Q: What does r2SCAN meta-GGA give for an unsupported nanowire of diameter 1.33 nm with its axis along [0001], made of tungsten carbide (P$\bar{6}$m2) (38 atoms per repeat, as W19C19) (remark: this method missed its lab check on elements' work functions; partly reconstructed from the ideal cut; magnetic here, unlike the bulk, perhaps spuriously)?
A: The work function Φ is 4.97 eV.

Q: What does B3LYP-D4/C-PCM give for the cleavage of the Ti–O bond by aqueous F⁻ in the Ti(OH)$_{3}$-OTi(OH)$_{3}$ cluster model of TiO$_{2}$ (3 further explicit waters, etchant at 1 mol/L, a path on which the metal first binds the new group) (remark: this method missed its lab check; the metal has fewer neighbors than in many solids, so may react far more easily than its film; the metal may hold too few waters; ωB97M-V's barriers on metals are below measured ones; forms with a further bridge, which can be much lower, were left out)?
A: The free energy rise between the two structures that determine the ωB97M-V barrier (25 °C) is 46.7 kJ/mol.

Task: estimate the rev-vdW-DF2 result for Rh(cod)Cp adsorbed on Rh(111) (cod: 1,5-cyclooctadiene).
Answer: ΔZPE of adsorption -0.06 eV, Bader net charge Q$_{ads}$ 0.15 e, change in work function due to adsorption of one adsorbate per 1.57 nm² -1.59 eV and highest unscaled harmonic adsorbate frequency ω$_{max}$ 3101 cm⁻¹

Task: estimate the PBE0-D3(BJ)//ωB97X-D3(BJ) result for the gas-phase dissociation ZrF4(NH3) → ZrF4 + NH3 (remark: not checked against measurements).
Answer: bond cleavage energy at 0 K 0.92 eV

Q: What does rev-vdW-DF2 give for CH$_{3}$NC(CH$_{3}$)NCH$_{2}$ on Al/Ni-terminated NiAl(110)?
A: The nearest-neighbour C_ads–Ni_surf distance is 2.02 Å, the nearest-neighbour N_ads–Al_surf distance is 1.99 Å, the nearest-neighbour N_ads–Ni_surf distance is 2.08 Å, the longest carbon-nitrogen bond length in the adsorbate is 1.48 Å and the intramolecular C–C bond length of the adsorbed species is 1.49 Å.

Q: What does r2SCAN+rVV10 give for the reaction SiH2Cl2(g) → SiH2Cl* + Cl* (dissociative adsorption; the two halves go to facing atoms of two dimer rows) at whichever two nearby dimer atoms give the lowest path (bare Ge and bare Ge) on clean Si(001)-2×1, with its top three layers of Ge (2.36 nm² cell)?
A: The ΔE$_{ZPE}$ of adsorption, prior to reaction is 0.01 eV and the change in zero-point energy from the separated reactants to the product is 0.01 eV.

Task: estimate the optB88-vdW//rev-vdW-DF2 result for Al(CH3)3 adsorbed on Al-terminated γ-TiAl(110) (remark: the same calculation in rev-vdW-DF2 missed its lab check; some starts fell apart, so it may be short-lived).
Answer: binding energy to the surface (negative if bound) -0.94 eV and formation energy, ΔE$_{form}$, using solid Al, CH$_{4}$ gas and H$_{2}$ gas as references 0.88 eV

Task: estimate the HSE06 hybrid DFT result for substitutional Cl (Cl$_{\mathrm{C}}$) in diamond (carbon) (charge +1) (remark: from a small supercell, whose images affect the defect strongly).
Answer: Cl self-force constant along the softest principal axis 36.3 eV/Å², middle eigenvalue of the on-site force-constant matrix of Cl 38.5 eV/Å² and maximum principal value of the onsite force-constant tensor Φ$_{ii}$ of the chlorine atom 38.5 eV/Å²

Task: estimate the DFT-LDA result for perovskite-phase CaTiO$_{3}$ ((110) film at -2% biaxial strain, space group Pnma, pseudocubic axes a ≤ b) (remark: the same calculation in PBEsol on the r2SCAN+rVV10 structure missed its lab check).
Answer: electronic dielectric constant along a 6.28, ε$_{∞}$ (E ∥ b) 6.28 and high-frequency dielectric constant along c 6.31

Task: estimate the r2SCAN meta-GGA result for a Ga atom (with a share of the trapped electrons; neighbours O at 1.87, 1.90 and 1.91 Å; nearest metal Zn at 2.51 Å; 3.59 Å from the defect) at an O vacancy holding one H (charge -1; as H on metal; the missing O was bonded to 2 In, 1 Ga and 1 Zn; nearest metals In at 2.0 Å, In at 2.2 Å, Ga at 2.2 Å, Zn at 2.3 Å and Ga at 3.5 Å) in amorphous In-Ga-Zn oxide (In:Ga:Zn = 1:3:2) (remark: such values missed their lab check; a learned potential made the glass; metals trap two of the electrons, and in HSE06 such forms are almost never as stable as charge +1).
Answer: nuclear quadrupole coupling constant C_Q of ⁷¹Ga 13.0 MHz and EFG tensor asymmetry 0.64

Task: estimate the transition-state theory on ωB97M-V//r2SCAN+rVV10 result for Si2Cl6 adsorbed on a full inhibitor layer of (dimethylamino)trimethylsilane (bound by SiMe3(NMe2) + H* → SiC3H9* + C2H7N; 2.8 per nm²) on amorphous SiO$_{2}$ surface with an OH density of 4.1 nm⁻² (1.45 nm² cell) (remark: not checked against measurements; one patch of a glass that a learned potential made; the slab has a lower form; with estimated vibrations).
Answer: log10 of the molecular desorption rate constant in s⁻¹ at 250 °C 12.5

Q: What does B2GP-PLYP-D3(BJ)//ωB97X-D3(BJ) give for gaseous IrOF2⁻ (triplet, anion of: difluorooxoiridium) (remark: the singlet is spin-contaminated, so the true gap may differ much)?
A: The ΔE$_{elec}$(singlet − triplet) is 0.21 eV.

Task: estimate the ωB97M-V/C-PCM//B3LYP-D4 result for the aqueous reaction CH3C(O)OOH + GeH2(SiH3)2 → CH3COOH + GeH(OH)(SiH3)2 (undissociated molecules at 1 mol/L in pure water, no explicit solvent) (remark: checked against only a few measurements).
Answer: free-energy change ΔG from reactants to products at 25 °C -340.7 kJ/mol

Task: estimate the CCSD(T)//ωB97X-D3(BJ) result for the gas-phase ligand exchange Si(CH3)3(N(CH3)2) + BH3 → SiH(CH3)3 + BH2N(CH3)2 (remark: not checked against measurements).
Answer: ΔH$_{rxn}$ at 298 K -109.7 kJ/mol

Q: What does rev-vdW-DF2 give for the band of the antisymmetric Hf-O stretch of O bonded to three Hf (mixed with the skeletal bend at Hf bonded to Cl and six O; one mode per cell) at the reacting site before the step O-H* + O-HfCl3* → (O)2HfCl2* + HCl (earlier: HfCl4 binds at O-H and loses Cl as HCl) on hydroxylated m-HfO$_{2}$($\bar{1}$11) (2.3 terminal OH and 2.3 μ-OH per nm²) (1.3 nm² cell) (remark: not checked against measurements)?
A: The IR intensity per cell with the field normal to the surface is 82 km/mol.

Q: What does rev-vdW-DF2 give for the vanadium trialuminide (100) surface (I4/mmm) (axes: 3.8 × 3.8 × 8.3 Å) (remark: not checked against measurements)?
A: The surface energy is 2.04 J m⁻².

Task: estimate the scalar-relativistic ωB97M-V result for a neutral Si atom interacting with a neutral V atom in vacuum (lowest electronic state found, spin-unrestricted) (remark: unlike r2SCAN's).
Answer: N↑ − N↓ at 0.35 Å separation 1

Task: estimate the rev-vdW-DF2 on r2SCAN+rVV10 geometries result for the reaction Si-F + H2 → Si-H + HF of one molecule with one Si-F bond in FSG dielectric (SiOF) with [F] = 7 at.% (Si$_{36}$F$_{8}$O$_{68}$) (at one 1.58 Å bond picked as typical, with the attacked Si bonded to F at 1.58, O at 1.60, O at 1.61 and O at 1.61 Å, and the leaving F to 1 Si) (remark: the same calculation in r2SCAN+rVV10 missed its lab check on reaction energies; the glass is a bond-switching model).
Answer: reaction energy ΔE (from the isolated molecule and bare glass, byproduct released as gas, negative if favorable) 1.32 eV

Task: estimate the rev-vdW-DF2 on r2SCAN+rVV10 geometries result for the reaction Si-CH3 + H2O → Si-OH + CH4 of one molecule with one Si-CH3 bond in amorphous organosilicate dielectric (SiCOH) averaging 0.33 methyl groups per silicon atom (simulated as Si$_{30}$C$_{10}$O$_{55}$H$_{30}$) (lowest found in a search over such bonds) (remark: barely checked against measurements; the glass is a bond-switching model; probably about 0.2 eV too low, to judge by coupled cluster on molecules).
Answer: ΔE‡ (relative to the separated gas molecule and glass) 1.38 eV

Task: estimate the LAK on r2SCAN geometries result for an O atom (neighbours Zn at 1.86 Å (which has 4 O), Zn at 1.89 Å (3 O), Zn at 1.90 Å (4 O); 2.72 Å from the defect) at an O vacancy holding one H (charge 0; as H on metal; the missing O was bonded to 4 Zn; nearest metals Zn at 2.0 Å, Zn at 2.0 Å, Zn at 2.0 Å, Zn at 2.2 Å and Zn at 3.2 Å) in amorphous In-Ga-Zn-O (In:Ga:Zn = 1:3:6) (remark: not checked against measurements; a learned potential made the glass; it may ionize in a larger cell; this form is never the stable one in HSE06).
Answer: ¹⁷O Fermi contact term -37.4 MHz, smallest-magnitude principal component of the oxygen-17 hyperfine interaction -28.9 MHz, principal ¹⁷O HFCC (middle in magnitude) -29.2 MHz and ¹⁷O HFC tensor principal value of greatest magnitude -54.1 MHz

Q: What does CCSD(T)//ωB97X-D3(BJ) give for the gas-phase ion-pair formation e⁻ + ZnMeI → ZnMe⁺ + I⁻ + e⁻ (remark: not checked against measurements)?
A: The 0 K thermochemical threshold energy is 7.80 eV.

Q: What does PBEsol + non-self-consistent spin-orbit coupling on rescaled r2SCAN geometries give for an unsupported 1.17-nm-thick nanosheet with (110) faces, made of tantalum (Im$\bar{3}$m) (5 atomic layers, 300 K, current along [001]) (remark: not checked against measurements)?
A: The Sharvin conductance per width G$_{Sh}$/W at a Fermi-level offset of -0.2 eV is 27.1 G₀/nm, the Sharvin conductance per width G$_{Sh}$/W at a Fermi-level offset of -0.1 eV is 25.1 G₀/nm, the Sharvin conductance per width G$_{Sh}$/W at a Fermi-level offset of +0.1 eV is 23.1 G₀/nm and the Sharvin conductance per width G$_{Sh}$/W at a Fermi-level offset of +0.2 eV is 22.4 G₀/nm.

Q: What does HSE06 on r2SCAN geometries give for a Ga atom (neighbours O at 1.81, 1.86 and 1.88 Å; H at 1.58 Å; nearest metal In at 3.04 Å; 1.58 Å from the defect) at an O vacancy holding one H (charge -1; as H on metal; the missing O was bonded to 1 In and 2 Ga; nearest metals Ga at 1.9 Å, In at 2.5 Å, Ga at 2.7 Å, In at 3.0 Å and In at 3.6 Å) in amorphous In-Ga-Zn oxide (In:Ga:Zn = 1:2:1) (remark: such values missed their lab check; a learned potential made the glass; metals trap two of the electrons, and in HSE06 such forms are almost never as stable as charge +1; includes a lasting rearrangement of the glass)?
A: The nuclear quadrupole coupling constant C_Q of ⁷¹Ga is 23.5 MHz and the EFG tensor asymmetry is 0.57.

Task: estimate the scalar-relativistic LDA result for a neutral Cd atom interacting with a neutral Pt atom in vacuum (lowest electronic state found, relative to the separate atoms) (remark: not checked against measurements).
Answer: E$_{int}$ at R = 0.9 Å 459.1 eV and E$_{int}$ at R = 1 Å 289.2 eV

Q: What does B2GP-PLYP-D3(BJ)//ωB97X-D3(BJ) give for gaseous MoF5(OH) (name: pentafluoro(hydroxo)molybdenum) (remark: not checked against measurements)?
A: The IE_v is 13.71 eV, the adiabatic IP is 11.79 eV, the electron affinity at the fixed neutral geometry is 2.91 eV, the EA_adiab is 3.63 eV and the negative-ion vertical detachment energy is 4.03 eV.

Q: What does HSE06 on r2SCAN+rVV10 geometries give for Mg-doped rocksalt ZnO with 16.7% of the cation sites substituted (stress-free, one quasi-random Zn40Mg8O48 cell) (remark: the same calculation in r2SCAN+rVV10 missed its lab check)?
A: The energy relative to the wurtzite phase is 191.1 meV per formula unit.

Q: What does r2SCAN meta-GGA give for O-site N in amorphous In-Zn mixed oxide ([In]:[Zn] = 5:1) (charge -1, as a nitride ion, with N bonded to In at 2.13 Å, In at 2.13 Å, In at 2.24 Å, In at 2.31 Å) (remark: a learned potential made the glass)?
A: The highest harmonic wavenumber of the defect with the host atoms frozen is 555 cm⁻¹ and the Bader charge on that N atom is -1.52 e.

Task: estimate the TASK on r2SCAN geometries result for P6_3mc GaN with a substitutional Be_Ga concentration of 6.1×10²⁰ cm⁻³ (1.39% of Ga sites) (periodic array of neutral dopants, at the undoped r2SCAN lattice, no spin-orbit coupling) (remark: the same calculation in HSE06 missed its lab check).
Answer: energy upshift ΔE of the fundamental absorption edge 0.153 eV, m*$_{h}$,opt 1.46 m0 and unscreened Drude plasma energy 0.758 eV

Task: estimate the r2SCAN+rVV10 result for barium-doped o-HfO$_{2}$ (Pbcn), dopant content 3.12% of cation sites, compensating oxygen-vacancy content 1.56% of oxygen sites (clamped to the polar phase's (001) plane at -2% biaxial strain, in its own lowest orientation, one quasi-random Hf31BaO63 cell) (remark: not checked against measurements).
Answer: total energy relative to the ferroelectric orthorhombic (Pca2_1) film 39.5 meV per formula unit

Q: What does HSE06 on r2SCAN geometries give for a Zn atom (neighbours O at 1.90, 1.98 and 2.00 Å; nearest metal Zn at 2.80 Å; 1.89 Å from the defect) with the most spin in its sphere at an O vacancy holding one H (charge 0; as H on metal; the missing O was bonded to 1 In and 3 Zn; nearest metals Zn at 1.9 Å, Zn at 2.0 Å, In at 2.2 Å, Zn at 2.2 Å and Zn at 3.1 Å) in amorphous In-Ga-Zn oxide (In:Ga:Zn = 5:1:6) (remark: not checked against measurements; a learned potential made the glass; it may ionize in a larger cell; the isotropic part lacks core polarization; this form is never the stable one in HSE06)?
A: The zinc-67 isotropic hyperfine constant is 273 MHz, the ⁶⁷Zn hyperfine coupling A$_{xx}$ (smallest-magnitude principal value) is 263 MHz, the ⁶⁷Zn hyperfine coupling A$_{yy}$ (intermediate-magnitude principal value) is 265 MHz and the ⁶⁷Zn hyperfine tensor eigenvalue of greatest magnitude is 291 MHz.

Q: What does r2SCAN meta-GGA give for the Ga-vacancy pair (Ga$_{\mathrm{In}}$–V$_{\mathrm{O}}$) in bixbyite indium oxide (charge +2, on the In site with 6 O at 2.13 to 2.23 Å, atom: O with 1 Ga at 1.96 Å and 3 In at 2.14 to 2.41 Å, 2.0 Å from the defect)?
A: The ground-state Bader charge of O is -1.28 e and the O Bader charge variation ΔQ with respect to the perfect lattice is 0.01 e.

Q: What does rev-vdW-DF2 give for the Pt_5 cluster on the clean wurtzite ZnO(10$\bar{1}$0) surface (lowest form found, unreacted with the surface) (remark: the same calculation in r2SCAN+rVV10 missed its lab check)?
A: The E$_{b}$/n relative to isolated adatoms (positive = attractive) is 1.34 eV and the formation energy per atom relative to the bulk metal is 1.55 eV.